compound & symmetry & case & functional & result \\
\hline
Ir2B & P63/mmc & - & DFT (PBEsol) & mean atomic volume 11.7 Å³ per atom \\
Co3Ir & P63/mmc & (10-10) surface & DFT (r2SCAN) & work function φ 4.74 eV \\
RuTe2 & Pa-3 & temperature: 300 & DFT (r2SCAN) & lattice thermal conductivity along the most conductive direction at 300 K (BTE, r2SCAN) 17.01 W/m-K; r2SCAN-BTE orientationally averaged lattice thermal conductivity at 300 K in the isotopically pure limit 19.34 W/m-K; relative weight of four-phonon processes in the scattering of heat-conducting phonons at 300 K (r2SCAN Boltzmann transport) 5.0 %; phonon mean free path at which the normalized cumulative κ$_L$ reaches 0.5 (BTE with r2SCAN, T = 300 K) 59.1 nm; r2SCAN phonon thermal conductivity in the a direction at 300 K from Boltzmann transport theory 17.01 W/m-K; κ$_L$ along b at 300 K (r2SCAN, phonon BTE) 17.01 W/m-K \\
Co4Fe8Te3Se9 & Pm & - & DFT (r2SCAN) & computed direct gap E$_g$^dir 0.69 eV \\
B5CN4 & Imma & - & a learned potential, on a structure that the potential relaxed and DFT didn't & V$_{MLIP}$ (MLIP-relaxed geometry, not DFT-relaxed) 9.12 Å³ per atom; formation energy from a machine-learning potential on its own relaxed structure without DFT relaxation -0.944 eV per atom; ΔE$_{MLIP}$ vs. competing phases (MLIP-relaxed, not DFT-relaxed) 139 meV/atom \\
Hf$_2$KN$_4$Y & R$\bar{3}$m, No. 166 & temperature: 300, mass of: K, mass: 85.5 & Boltzmann equation in PET-MAD, on a structure that the potential relaxed and DFT didn't, with K's mass set to 85.5 & κ$_C$/(κ$_P$ + κ$_C$) at T = 300 K (MLIP-based phonon BTE, mass substitution on one element) 2.30 %; four-phonon scattering fraction for heat-carrying phonons at 300 K (BTE, MLIP, one element's mass changed) 9.7 %; κ-weighted median phonon MFP at 300 K with mass substitution on one element (Boltzmann transport, ML force field) 19.0 nm; κ$_L$ along a at 300 K (MLIP + BTE, one element's mass changed) 11.84 W/m-K; lattice thermal conductivity along the b axis at 300 K from the Boltzmann transport equation using a machine-learning potential with the atomic mass of one element changed 11.84 W/m-K; lattice thermal conductivity along the c axis at 300 K (BTE, machine-learning potential) with the atomic mass of one element changed 3.37 W/m-K \\
BaNb$_6$O$_{21}$Rb$_6$Sn & R3, No. 146 & - & DFT (r2SCAN) & density ρ 5.80 g/cc; decomposition energy (negative if stable) 32 meV/atom; cohesive energy (E$_{coh}$) 5.75 eV per atom \\
CuLaOSb & P4/nmm, No. 129 & - & r2SCAN+rVV10 & density ρ 6.99 g/cc; decomposition energy (negative if stable) 17 meV/atom; cohesive energy (E$_{coh}$) 5.36 eV per atom; electronic density of states at the Fermi level N(E$_F$) 0.35 per eV per atom \\